Computed values

## Ba8In8O19 in Cm, C on O's site, site 4b at 0.28 0.39 0.22
hybrid DFT (HSE06) results
ε(3+/4+) − E$_v$: 0.32 eV
E$_c$ − ε(3+/4+): 2.19 eV
ε(2+/3+) − E$_v$: 1.02 eV
E$_c$ − ε(2+/3+): 1.49 eV
ε(+/2+) − E$_v$: 1.67 eV
E$_c$ − ε(+/2+): 0.84 eV

## HfI$_4$ in C2/c, No. 15, I interstitial
r²SCAN+rVV10 with HSE06 band edges results
photoluminescence linewidth at 300 K for recombination of a conduction-band electron with the defect in charge state 0: 0.36 eV